Simulation summary

Within r2SCAN, GaMg₄Na in Pmma is found to have a width of the spectral range with hyperbolic behavior of 0.00 eV, a chroma C* of 1, a lightness in CIE L*a*b* colour space of 88, an a* value of -1, a b* component in CIE L*a*b* color space of 0.0 and a lowest plasma energy ħω_p over all polarisations of 3.47 eV. ZnTi₂O in Cmcm was studied in r2SCAN, where its width of the spectral range with hyperbolic behavior equals 0.00 eV, its chroma C* equals 2, its lightness in CIE L*a*b* colour space equals 80, its a* value equals -2, its b* component in CIE L*a*b* color space equals -1 and its lowest plasma energy ħω_p over all polarisations equals 1.12 eV. Within r2SCAN+rVV10, SnLa₄Te₃ in I4/mmm is found to have a width of the spectral range with hyperbolic behavior of 0.00 eV, a chroma C* of 7, a lightness in CIE L*a*b* colour space of 63, an a* value of 0.00, a b* component in CIE L*a*b* color space of 7 and a lowest plasma energy ħω_p over all polarisations of 3.40 eV. NaCl-type BiSc was studied in r2SCAN, where its width of the spectral range with hyperbolic behavior equals 0.00 eV, its chroma C* equals 1, its lightness in CIE L*a*b* colour space equals 74, its a* value equals 1, its b* component in CIE L*a*b* color space equals -1 and its lowest plasma energy ħω_p over all polarisations equals 2.49 eV. Nb₅Sb₄ in I4/m was studied in r2SCAN, where its width of the spectral range with hyperbolic behavior equals 0.00 eV, its chroma C* equals 2, its lightness in CIE L*a*b* colour space equals 75, its a* value equals 0.00, its b* component in CIE L*a*b* color space equals 2 and its lowest plasma energy ħω_p over all polarisations equals 2.59 eV. Within r2SCAN+rVV10, L10 PtNi is found to have a width of the spectral range with hyperbolic behavior of 0.00 eV, a chroma C* of 3, a lightness in CIE L*a*b* colour space of 86, an a* value of 1, a b* component in CIE L*a*b* color space of 3 and a lowest plasma energy ħω_p over all polarisations of 7.00 eV. Within r2SCAN, Sn₃Au₃K in Pmmn is found to have a width of the spectral range with hyperbolic behavior of 0.00 eV, a chroma C* of 1.7, a lightness in CIE L*a*b* colour space of 84, an a* value of 2, a b* component in CIE L*a*b* color space of 0.0 and a lowest plasma energy ħω_p over all polarisations of 3.71 eV. Within r2SCAN, TaCoB2 in Pnma is found to have a width of the spectral range with hyperbolic behavior of 0.00 eV, a chroma C* of 4, a lightness in CIE L*a*b* colour space of 75, an a* value of 2, a b* component in CIE L*a*b* color space of 3 and a lowest plasma energy ħω_p over all polarisations of 1.90 eV. Bi₂Se in P3̄m1 was studied in r2SCAN+D4, where its width of the spectral range with hyperbolic behavior equals 0.00 eV, its chroma C* equals 6, its lightness in CIE L*a*b* colour space equals 78, its a* value equals -1, its b* component in CIE L*a*b* color space equals -6 and its flat-surface solar absorptance equals 47 %. Within r2SCAN, ZrAl3-type Pd3In in I4/mmm is found to have a width of the spectral range with hyperbolic behavior of 0.00 eV, a chroma C* of 6.6, a lightness in CIE L*a*b* colour space of 84, an a* value of 0.00, a b* component in CIE L*a*b* color space of 7 and a lowest plasma energy ħω_p over all polarisations of 3.14 eV. Within r2SCAN, Bi₄CuLa₂ in P4̄m2 is found to have a width of the spectral range with hyperbolic behavior of 0.21 eV, a chroma C* of 2, a lightness in CIE L*a*b* colour space of 70.7, an a* value of 0.00, a b* component in CIE L*a*b* color space of -2 and a lowest plasma energy ħω_p over all polarisations of 1.82 eV. Within r2SCAN, Tm₃Sb in P4₂/n is found to have a width of the spectral range with hyperbolic behavior of 0.00 eV, a chroma C* of 8, a lightness in CIE L*a*b* colour space of 72, an a* value of 2, a b* component in CIE L*a*b* color space of 8 and a lowest plasma energy ħω_p over all polarisations of 1.16 eV. Ni₅Mn₂Ge in P4/mmm was studied in r2SCAN, where its width of the spectral range with hyperbolic behavior equals 0.00 eV, its chroma C* equals 7, its lightness in CIE L*a*b* colour space equals 80, its a* value equals -2, its b* component in CIE L*a*b* color space equals 6 and its lowest plasma energy ħω_p over all polarisations equals 4.56 eV. Within r2SCAN, Sr3Pt3Si in C2/m is found to have a width of the spectral range with hyperbolic behavior of 0.00 eV, a chroma C* of 4, a lightness in CIE L*a*b* colour space of 69, an a* value of 4, a b* component in CIE L*a*b* color space of -2 and a lowest plasma energy ħω_p over all polarisations of 1.64 eV. Sc₂YTe₄ in C2/m was studied in r2SCAN+rVV10, where its width of the spectral range with hyperbolic behavior equals 0.00 eV, its chroma C* equals 5, its lightness in CIE L*a*b* colour space equals 63, its a* value equals -5, its b* component in CIE L*a*b* color space equals 0.0 and its lowest plasma energy ħω_p over all polarisations equals 1.10 eV. Within r2SCAN, Fe₅YB₂ in Immm is found to have a width of the spectral range with hyperbolic behavior of 0.00 eV, a chroma C* of 1, a lightness in CIE L*a*b* colour space of 79, an a* value of 1, a b* component in CIE L*a*b* color space of 0.0 and a lowest plasma energy ħω_p over all polarisations of 3.71 eV. Within r2SCAN, Ga₂Cu₂Ca in I4/mmm is found to have a width of the spectral range with hyperbolic behavior of 0.00 eV, a chroma C* of 9, a lightness in CIE L*a*b* colour space of 86, an a* value of -4, a b* component in CIE L*a*b* color space of 8 and a lowest plasma energy ħω_p over all polarisations of 6.46 eV. Within r2SCAN, Sn₂Au₂Cs in C2/m is found to have a width of the spectral range with hyperbolic behavior of 0.12 eV, a chroma C* of 3.7, a lightness in CIE L*a*b* colour space of 70, an a* value of -3, a b* component in CIE L*a*b* color space of -2 and a lowest plasma energy ħω_p over all polarisations of 1.44 eV. Fe₃V₂Si in I4₁/amd was studied in r2SCAN, where its width of the spectral range with hyperbolic behavior equals 0.00 eV, its chroma C* equals 1, its lightness in CIE L*a*b* colour space equals 79.5, its a* value equals 1, its b* component in CIE L*a*b* color space equals 0.0 and its lowest plasma energy ħω_p over all polarisations equals 2.60 eV. Within r2SCAN+rVV10, HgCuAgGeSe₄ in I4̄ is found to have a width of the spectral range with hyperbolic behavior of 0.00 eV, a chroma C* of 5, a lightness in CIE L*a*b* colour space of 59, an a* value of 4, a b* component in CIE L*a*b* color space of -1 and a flat-surface solar absorptance of 69 %. GaFe₇ in I4/mmm was studied in r2SCAN+rVV10, where its width of the spectral range with hyperbolic behavior equals 0.00 eV, its chroma C* equals 1, its lightness in CIE L*a*b* colour space equals 77, its a* value equals 1, its b* component in CIE L*a*b* color space equals 1 and its lowest plasma energy ħω_p over all polarisations equals 4.43 eV. Al₃Ni₄Ge in R3̄m was studied in r2SCAN, where its width of the spectral range with hyperbolic behavior equals 0.00 eV, its chroma C* equals 7, its lightness in CIE L*a*b* colour space equals 74, its a* value equals -6, its b* component in CIE L*a*b* color space equals -4 and its lowest plasma energy ħω_p over all polarisations equals 6.68 eV. PdRh₃La₆ in P2₁/m was studied in r2SCAN, where its width of the spectral range with hyperbolic behavior equals 0.00 eV, its chroma C* equals 2, its lightness in CIE L*a*b* colour space equals 74, its a* value equals 2, its b* component in CIE L*a*b* color space equals 0.0 and its lowest plasma energy ħω_p over all polarisations equals 1.80 eV. Within r2SCAN, AlMnFe₂ in I4/mmm is found to have a width of the spectral range with hyperbolic behavior of 0.00 eV, a chroma C* of 5, a lightness in CIE L*a*b* colour space of 79, an a* value of 5, a b* component in CIE L*a*b* color space of -1 and a lowest plasma energy ħω_p over all polarisations of 1.74 eV.